Calculated properties

Pt3S2O2 in P4232 by LAK (remark: doubtful: it includes the strain energy of another functional's geometry) → ΔE_mix vs. Pm-3n Pt3O4 and Pm-3n Pt3S4 209.5 meV atom⁻¹